At the PBEsol level, a single Pt adatom at an A step (with a square microfacet) of Hf(0001) (remark: the same calculation in r2SCAN+rVV10 missed its lab check on metal adatoms) shows an adsorption energy of the adatom attached to the step from the lower terrace, free-atom reference (negative = bound) of -8.604 eV. At the rev-vdW-DF2 level, the reaction SiH3N(CH3)2* → N(CH3)2* + SiH3* on Ru/Si-terminated CsCl-type RuSi(110) precovered with 12.3 F per nm² (0.97 nm² cell) (remark: this method missed its lab check on clean surfaces' barriers; the surface itself rearranges; the layer rearranges into a lower form than its reference; an adsorbed state may be short-lived; it may split as it lands; the layer has a lower arrangement that the search missed; counts from the reactant's rearranged layer; the top may be too high, as its layer is in a higher form than the reactant's; may include a further rebuilding of the surface; only an estimate, as no saddle converged) shows a reaction barrier measured from the adsorbed reactant of 6.07 eV. At the r2SCAN level, Zn on Si's site next to Zn on Si's site in diamond cubic Si [Fd-3m] (net spin 1 μB at charge -1 and 0 μB at charge -2) (remark: depends on the cell's size; such energies were too low in their lab check) shows a vertical photoluminescence energy for electron capture at charge -1 of 0.27 eV, a vertical defect-to-conduction-band transition energy, initial charge -2 of 0.32 eV, a classical (Franck-Condon) emission energy for radiative hole capture at charge -2 of 0.45 eV and a vertical optical transition energy for hole ionization at q = -1 of 0.50 eV. At the r2SCAN level, Zr on Al's site next to Zr on Al's site in wurtzite AlN [P63mc] (charge -2) (remark: such values missed their lab check) shows an initial-state N 1s core-level binding energy shift relative to the pristine crystal for an atom 1.7 Å from the defect center of -1.94 eV, an initial-state N 1s core-level binding energy shift relative to the pristine crystal for an atom 2.0 Å from the defect center of -1.09 eV, a N 1s binding-energy shift from the defect-free crystal in the initial-state approximation (average of 2 atoms 2.9 Å from the defect center) of -1.52 eV, a N 1s binding-energy shift from the defect-free crystal in the initial-state approximation (average of 2 atoms 3.0 Å from the defect center) of -1.28 eV, an initial-state N 1s core-level binding energy shift relative to the pristine crystal for an atom 3.7 Å from the defect center of -1.28 eV and an initial-state N 1s core-level binding energy shift relative to the pristine crystal for an atom 3.9 Å from the defect center of -0.04 eV. At the r2SCAN level, DB_As (back bonds to two Ga and one In) near the interface of Al₂O₃ with (110)-oriented In₀.₅Ga₀.₅As (1.0 Å into the In0.5Ga0.5As from interface 1, the upper (110) face of In0.5Ga0.5As against Al2O3, total charge +1, reaction: As-H + H in a bond of the channel → bare As + H2) (remark: one path at one site in one model; the bonds that change differ from those named; only H's modes are counted; not checked against measurements) shows a ΔE_ZPE‡ (forward, H) of -0.106 eV, a ZPE correction to the forward barrier (D) of -0.075 eV, a ZPVE correction to the reverse reaction barrier with H of -0.083 eV, a zero-point correction to the reverse barrier with deuterium of -0.059 eV, a ΔE_ZPE (reaction, H) of -0.022 eV and a reaction ZPE change, products minus reactants, with D of -0.016 eV. According to HSE06, the complex formed by a substitutional tin impurity at the hafnium site and lithium at an interstitial site in monoclinic HfO₂ (charge 0, spin 1/2, about C1 symmetry, nucleus: Hf with 7 O at 2.03 to 2.27 Å, 3.94 Å from the atom with the most spin) (remark: this charge is never the stable one; the isotropic part lacks core polarization) has an A_iso(¹⁷⁷Hf) of 10.4 MHz and a ¹⁷⁷Hf anisotropic hyperfine parameter b (A∥ = a + 2b) of 0.80 MHz. According to r2SCAN, O_i at the Si-terminated core of the 90° Shockley partial of a basal-plane dislocation in SiC [P6₃mc, #186] (4H polytype, Burgers vector 1/3⟨1-100⟩, line along ⟨11-20⟩, glide plane (0001), core structure: glide set, with the double-period reconstruction, one defect per 12.3 Å of line) (remark: not checked against measurements) has a Fermi level above the bulk VBM at which the defect at the core changes between charge states +2 and 0 of 0.63 eV and a charge transition level ε(0/-2) in the bulk, relative to the VBM of 2.03 eV. At the LAK on r2SCAN geometries level, an H atom (neighbours Ga at 1.59 Å (which has 3 O), In at 2.26 Å (6 O); nearest O at 2.35 and 2.47 Å) at interstitial H (charge -1; as H on metal; nearest metals Ga at 1.6 Å, In at 2.3 Å, Zn at 2.7 Å, In at 2.8 Å and In at 3.3 Å) in amorphous indium gallium zinc oxide with an atomic ratio of In:Ga:Zn = 3:2:1 (remark: such values missed their lab check, which had only other elements; a learned potential made the glass; usually not the lowest form at this charge) shows a C_Q (e²qQ/h) of ²H of 0.066 MHz and an asymmetry parameter η of the electric field gradient tensor of 0.23. According to HSE06, Ag on Ga's site in β-Ga2O3 [C2/m] (charge +1, spin 1/2, on the Ga site with 6 O at a mean 2.00 Å, about C1 symmetry, nucleus: Ag with 6 O at 1.98 to 2.22 Å, part of the defect, 2.15 Å from the atom with the most spin) (remark: transition-metal guests' couplings missed their lab check; the orbital term is left out, and may be large) has a silver-107 anisotropic hyperfine interaction parameter b (with A∥ = a + 2b) of -22.6 MHz. According to r2SCAN+rVV10, the band of the antisymmetric C-H stretch of CH3 bonded to C (one mode per cell) at the reacting site before the step Et* + H* → C2H6 (earlier: C2H6 dissociates at a bond to H) on bare Rh(111) (1.0 nm² cell) (remark: such values missed their lab check in r2SCAN+rVV10) has a harmonic frequency of 3096 cm^-1, a Morse-corrected vibrational frequency of 2966 cm^-1 and a vibrational wavenumber in the harmonic approximation with hydrogen exchanged for deuterium of 2290 cm^-1. According to B2GP-PLYP-D3(BJ)//ωB97X-D3(BJ), gaseous NbCl5(thf) (name: pentachloro(tetrahydrofuran)niobium) (remark: not checked against measurements) has a VIE of 10.29 eV, an adiabatic IE of 9.35 eV, a vertical first electron affinity of 2.31 eV, an adiabatic electron affinity Eea of 2.69 eV and a first VDE of the corresponding monoanion of 2.87 eV. At the r2SCAN + dilute-defect thermodynamics with r2SCAN vibrations level, a silicon-on-molybdenum antisite in molybdenum silicide MoSi₂ [I4/mmm, #139] (remark: not checked against measurements; may not be converged with the cell's size) shows a log₁₀ of the thermal-equilibrium defect concentration per lattice site at 400 °C at exact stoichiometry of -27.4, a base-10 logarithm of the equilibrium number of defects per lattice site at 400 °C in off-stoichiometric material with 0.2 at.% excess molybdenum of -60.1 and a base-10 logarithm of the equilibrium number of defects per lattice site at 400 °C in off-stoichiometric material with 0.2 at.% excess silicon of -5.3. According to HISS, an As vacancy in the interface region of Al₂O₃ on As-terminated GaAs(001) (6.5 Å into the GaAs from interface 1, the upper As-terminated (001) face of GaAs against Al2O3, at a site bonded to 4 Ga) (remark: one site in one model; the same calculation in HSE06 missed its lab check) has a spacing of the (q/q−1) and (q+1/q) charge transition levels, U_eff = ε(q/q−1) − ε(q+1/q), at q = +2 of -0.36 eV and a spacing of the (q/q−1) and (q+1/q) charge transition levels, U_eff = ε(q/q−1) − ε(q+1/q), at q = +1 of 1.12 eV. At the HSE06 level, interstitial O near the interface of Si2N2O on Si(001) (8.2 Å into the Si from interface 1, bonded to 2 Si at charge 0) (remark: one site in one model) shows a total spin magnetic moment (q = 0) of 0.00 μB, a nearest-neighbor distance of the O atom, to Si, charge state 0 of 1.618 Å and an IAO charge of the O atom, charge state 0 of -0.92 e. At the HSE06 level, cation-codoped polar orthorhombic ZrO₂ containing Zn (6.25% of cation sites) and W (6.25% of cation sites) (stress-free, one quasi-random Zr28Zn2W2O64 cell) (remark: not checked against measurements) shows a Hill bulk modulus, BH of 160 GPa and an isotropic aggregate shear modulus, (GV + GR)/2 of 86 GPa. At the r2SCAN+rVV10 level, the reaction O-H* + AlMe3 → O-AlMe2* + CH4 (first ligand exchange) on amorphous Al2O3 with 7.2 OH per nm² (1.11 nm² cell) (remark: not checked against measurements; one patch of a glass that a learned potential made) shows a precursor-state adsorption energy before reaction (negative = bound) of -1.87 eV, a net reaction energy including product desorption, from separated reactants to separated products of -3.37 eV, a reaction energy from separated reactants to adsorbed products, before desorption of -3.58 eV and a desorption energy of the gas-phase product of 0.20 eV.